{"formula": "a shorted capacitor of wurtzite Al0.75Sc0.25N (0001) between Zr(0001) electrodes", "case": "8 cation planes thick, ordered alloy with zigzag chains of the rarer cation, hcp Zr strained to fit the film, single domain, at the interface that the polarization points away from", "xc": "r2SCAN+rVV10", "remark": "not checked against measurements; an interface reacted", "number of contacts from film Sc to electrode Zr, normalized by interface area [per nm²]": 8.4, "minimum distance between Sc in the film and Zr in the electrode [Å]": 2.97, "average Sc(film)–Zr(electrode) contact distance [Å]": 3.01}
{"formula": "amorphous InGaZnO4", "case": "O atom (bonded to 1 Ga and 3 Zn; 2.71 Å from the defect) at an O vacancy (charge 0; the missing O was bonded to 1 In, 1 Ga and 2 Zn; nearest metals Ga at 1.5 Å, Zn at 1.7 Å, In at 2.3 Å, Zn at 2.6 Å and Zn at 3.3 Å)", "xc": "r2SCAN", "remark": "such values missed their lab check; a learned potential made the glass", "NQCC C_Q for ¹⁷O [MHz]": -2.19, "η (EFG)": 0.81}
{"formula": "methylated amorphous SiO2 with 2.8 Si-CH3/nm² and 1.4 OH/nm² (model of SiOCH)", "case": "benzaldehyde adsorbed, cell footprint 1.45 nm², gas pressure set to 10 Pa", "xc": "transition-state theory on HSE06-D3(BJ)//r2SCAN+rVV10", "remark": "not checked against measurements; a lower, reacted state exists; one patch of a glass that a learned potential made; the slab may have a lower form", "log10 of the fractional coverage of physisorbed or chemisorbed intact molecules in equilibrium with the gas at 250 °C, not counting reactions": -5.5}
{"formula": "gas-phase diatomic PdBr dissociating to Pd + Br", "xc": "PBE0-D3(BJ)//ωB97X-D3(BJ)", "remark": "not checked against measurements; includes a large, rough spin-orbit shift", "bond dissociation energy (BDE) at 0 K [eV]": 2.54}
{"formula": "benzene adsorbed on bare Si(100), with buckled dimers (p(2×2))", "case": "molecular adsorption, coverage 0.85 nm⁻²", "xc": "r2SCAN+rVV10 in VASP", "remark": "this method missed its lab check", "ΔE_ads (negative means binding) [eV]": -1.79}
{"formula": "polar orthorhombic (Pca21) HfO2 with Al on 12.5% of the cation sites and compensating vacancies on 3.12% of the O sites", "case": "(001) film at +2% biaxial strain, one quasi-random Hf28Al4O62 cell, single domain, axis 1 the long one and 3 along the polarization as counted from fluorite", "xc": "LDA", "remark": "not checked against measurements; a more distorted form of the stress-free polar phase is lower", "elastic stiffness C11 [GPa]": 248, "elastic stiffness C22 [GPa]": 358, "elastic stiffness C33 [GPa]": 325, "elastic stiffness C23 [GPa]": 122, "elastic stiffness C13 [GPa]": 79, "elastic stiffness C12 [GPa]": 94}
{"formula": "wurtzite gallium nitride", "sg": "P63mc", "case": "complex of interstitial H and an In-on-Ga substitution, charge +1, Cs symmetry, atom: the defect's H, with 1 N as neighbours", "xc": "r2SCAN", "largest eigenvalue of the on-site force-constant matrix (all other atoms held fixed) [eV/Å²]": 37.1, "self-force constant along the middle principal axis with the rest of the lattice frozen [eV/Å²]": 2.98, "minimum principal value of the onsite force-constant tensor Φii (all other atoms clamped) [eV/Å²]": 2.78, "harmonic ZPE(H) − ZPE(D) [meV]": 87}
{"formula": "O3 coadsorbed with acac on Rh(111) (acac preadsorbed at 1.3 nm⁻²)", "case": "1.57 nm² cell, acac: acetylacetonate", "xc": "rev-vdW-DF2", "remark": "this method missed its lab check on clean surfaces; an adsorbed state may be short-lived; only a state on top of the layer, and a chemisorbed one may have been missed; it may split as it lands", "binding energy to the surface (negative if bound) [eV]": -0.52}
{"formula": "dissociation of adsorbed SiH3Br into SiH3* and Br* on Si-terminated t-WSi2(112) (tetragonal)", "xc": "harmonic transition-state theory on RPBE//rev-vdW-DF2", "log₁₀(k_−1/s⁻¹), reverse step, per site with θ = 1 for each reacting adsorbate, T = 300 °C": -2.9, "log10 of the reactive uptake coefficient per gas-surface collision at T = 300 °C": -7.9}
{"formula": "hexagonal tantalum nitride (TaN)", "sg": "P-62m", "case": "fluorine trapped by the tantalum vacancy, energetically preferred site on the Ta sublattice", "xc": "r2SCAN", "remark": "not checked against measurements", "log₁₀(N_vac/N_host) for a trapped F fraction of 0.5 at T = 100 °C": -26.6, "log₁₀(N_vac/N_host) for a trapped F fraction of 0.5 at T = 400 °C": -15.1, "log₁₀(N_vac/N_host) for a trapped F fraction of 0.5 at T = 800 °C": -9.8}
{"formula": "P42/nmc-phase HfO2 whose cation sites are 3.12% Be and whose O sites are 1.56% vacant, the vacancies compensating the dopant", "case": "on a (001) polar-phase template at 0% epitaxial strain, in its own energetically favored orientation, one Hf31BeO63 quasirandom configuration", "xc": "r2SCAN", "remark": "not checked against measurements; the tetragonal cell is distorted, and is tetragonal only on average", "direction-averaged optical permittivity": 4.62}
{"formula": "Sr and Zr co-doped wurtzite GaN (4.17% and 4.17% of cation sites, respectively)", "case": "no applied stress, one SQS realization with cell contents Ga44Sr2Zr2N48", "xc": "LDA", "remark": "the same calculation in r2SCAN+rVV10 missed its lab check", "ε∞,⊥": 5.95, "electronic contribution-only relative permittivity ε∞,33, 3 ∥ c": 6.14}